## tetragonal VTiO₄ (space group I4̄m2), +2% biaxial strain parallel to (110)
r2SCAN results
electronic DOS in a window of about ±0.2 eV centered on the Fermi energy: 0.529 states/eV per atom
spin polarisation in the vicinity of the Fermi level: 99.98 %
maximum atom-resolved spin moment: 1.043 μB

## orthorhombic PdSrBaO₃ (space group Imm2), in the BaSrCuO₃ lattice
PBE results
calculated direct gap E_g,dir: 0.600 eV